First-principles data

We ran harmonic transition-state theory on RPBE//rev-vdW-DF2 on the reaction CH2C(O)CHCHCH* + O* → CH2C(O)CHCCH* + OH* on the Mo(110) surface and found that its log10 of the forward rate constant in s⁻¹ (200 °C, per site at unit coverages) is -3.4, its log10 of the forward rate constant in s⁻¹ (300 °C, per site at unit coverages) is -0.4, its log10 of the forward rate constant in s⁻¹ (400 °C, per site at unit coverages) is 1.6 and its log10 of the backward rate constant in s⁻¹ (300 °C, per site at unit coverages) is 4.8.

We ran harmonic transition-state theory on rev-vdW-DF2 on *CHCHCCH2O → *CCHCCH2O + *H over Ru(10-11) (remark: this method missed its lab check on barriers) and found that its log10 of the forward rate constant in s⁻¹ (200 °C) is 6.8, its log10 of the forward rate constant in s⁻¹ (300 °C) is 8.0, its log10 of the forward rate constant in s⁻¹ (400 °C) is 8.8 and its log10 of the backward rate constant in s⁻¹ (300 °C, per site at unit coverages) is 5.8.